Simulation summary

formula  symmetry  system  theory  remark  result
ScPt2Zn  P4/mmm  (110) surface, 4.7 Å film  r2SCAN meta-GGA  -  N(E) within ~0.2 eV of E_F 0.384 states/eV per atom
PdBaP(11-20)  P-6m2  8.3 Å thick  optPBE-vdW  -  N(E) within ~0.2 eV of E_F 0.694 states/eV per atom
Ni2ScLaSi2  P-3m1  -  EV93  -  N(E) within ~0.2 eV of E_F 0.480 states/eV per atom
MgYAl  P-62m  (10-10) surface, 12.6 Å film  HSE06 hybrid DFT  -  N(E) within ~0.2 eV of E_F 0.547 states/eV per atom
RhSc3(010)  Pnma  12.6 Å thick  DFT (PBEsol)  -  N(E) within ~0.2 eV of E_F 1.310 states/eV per atom
Mg3La3AuIn2  P-62m  (10-10) surface, 6.6 Å film  HSE03  doubtful  N(E) within ~0.2 eV of E_F 1.040 states/eV per atom
ZnAg2Ca3(101)  P4/mmm  13.8 Å thick  HSE06 hybrid DFT  -  N(E) within ~0.2 eV of E_F 0.519 states/eV per atom
TiWNb2C4  R3m  -  r2SCAN+D3(BJ)  -  N(E) within ~0.2 eV of E_F 0.339 states/eV per atom
PdPtZr6(100)  I4/mmm  7.0 Å thick  r2SCAN meta-GGA  -  N(E) within ~0.2 eV of E_F 1.338 states/eV per atom
Gd2CuO4  I4/mmm  (100) surface, 7.7 Å film  r2SCAN meta-GGA  -  N(E) within ~0.2 eV of E_F 0.136 states/eV per atom; spin polarisation in the vicinity of the Fermi level -55.47 %; largest atomic spin magnetic moment 6.834 μB
Al2ZnPtCa(100)  I4mm  8.2 Å thick  DFT-LDA  -  N(E) within ~0.2 eV of E_F 0.609 states/eV per atom
Ba2ZnAl  R3m  -  r2SCAN+SOC  -  N(E) within ~0.2 eV of E_F 1.035 states/eV per atom; average Fermi velocity 2.467 10⁵ m/s